Calculated properties

crystal, symmetry, method, result
LaNb4S8, C2/m, r2SCAN, field gradient Vzz (La) -20.8 ×10²¹ V/m²
MgAu2Zn, No. 123, r2SCAN, field gradient Vzz (Au) -3.08 ×10²¹ V/m²; field gradient's asymmetry (Au) 0.00
Ca2IrCu3Ga4, P-4m2, r2SCAN, field gradient Vzz (Ir) -4.96 ×10²¹ V/m²; field gradient's asymmetry (Ir) 0.00
SrIrGa2, R-3m, r2SCAN, field gradient Vzz (Ir) 13.3 ×10²¹ V/m²; field gradient's asymmetry (Ir) 0.00
LaSc2Zr, No. 160, r2SCAN, field gradient Vzz (La) -14.5 ×10²¹ V/m²; field gradient's asymmetry (La) 0.00; quadrupole coupling size (La) 72.5 MHz; highest NQR line (La) 15.5 MHz; field gradient Vzz (Zr) 10.6 ×10²¹ V/m²; field gradient's asymmetry (Zr) 0.00
MnIrPtGa, No. 119, r2SCAN, field gradient Vzz (Ir) 15.0 ×10²¹ V/m²; field gradient's asymmetry (Ir) 0.00
LiFePt6, Fm-3m, r2SCAN, field gradient Vzz (Pt) -7.83 ×10²¹ V/m²; field gradient's asymmetry (Pt) 0.70
TaCrIr2, No. 123, r2SCAN, field gradient Vzz (Ir) 4.73 ×10²¹ V/m²; field gradient's asymmetry (Ir) 0.74; quadrupole coupling size (Ir) 93.3 MHz; highest NQR line (Ir) 50.7 MHz
Pd3Au4Al4, No. 71, r2SCAN, field gradient Vzz (Au) -18.8 ×10²¹ V/m²; field gradient's asymmetry (Au) 0.53; quadrupole coupling size (Au) 249 MHz; highest NQR line (Au) 130 MHz
RhCu2Au, No. 123, r2SCAN, field gradient Vzz (Au) -13.2 ×10²¹ V/m²; field gradient's asymmetry (Au) 0.00; quadrupole coupling size (Au) 174 MHz; highest NQR line (Au) 87.1 MHz
TaCrPt2, P4/mmm, r2SCAN, field gradient Vzz (Ta) -1.29 ×10²¹ V/m²; quadrupole coupling size (Ta) 98.7 MHz; highest NQR line (Ta) 21.1 MHz
BaPtGe2, No. 63, r2SCAN, field gradient Vzz (Pt) 8.89 ×10²¹ V/m²; field gradient's asymmetry (Pt) 0.72
Mn(SO4)2 (manganese disulfate), No. 2, r²SCAN+U+rVV10, field gradient Vzz (Mn) -0.93 ×10²¹ V/m²; field gradient's asymmetry (Mn) 0.87; quadrupole coupling size (Mn) 7.45 MHz; highest NQR line (Mn) 2.01 MHz; field gradient Vzz (S) -5.20 ×10²¹ V/m²; field gradient's asymmetry (S) 0.31
RhIr6Pt, No. 123, r2SCAN, field gradient Vzz (Pt) 0.70 ×10²¹ V/m²; field gradient's asymmetry (Pt) 0.00
V4AuC3, No. 194, r2SCAN, field gradient Vzz (Au) -16.3 ×10²¹ V/m²; field gradient's asymmetry (Au) 0.00; quadrupole coupling size (Au) 216 MHz; highest NQR line (Au) 108 MHz
HfPt3Zn2, P-3m1, r2SCAN, field gradient Vzz (Hf) -5.19 ×10²¹ V/m²; quadrupole coupling size (Hf) 423 MHz; highest NQR line (Hf) 90.6 MHz